Simulation summary

[GGA-PBEsol] InGa4Al3Sb8 (#6): crystallographic density D_x = 5.098 g/cm^3, mean nearest-neighbour distance = 2.658 Å, lattice constant a = 7.564 Å, unit cell dimension b = 4.370 Å, c-axis lattice parameter = 14.50 Å, angle β between the conventional lattice vectors a and c = 100.1 deg
[HSE06@PBE] Mg2GeSiO6 (R3), Sn substituting for Mg (site 2 of 2), 1 in 8: theoretical widest band gap in the vicinity of the Fermi level = 3.463 eV, theoretical energy gap between occupied and unoccupied states = 3.142 eV
[HSE] SiGe3H, freestanding sheet, fluorine replacing the outermost hydrogen: ionization potential (IP) = 7.57 eV
[PET-OMat-S+D3(BJ) (machine-learned potential)] SnP2S6 (#146): volume per atom = 22.3 Å³ per atom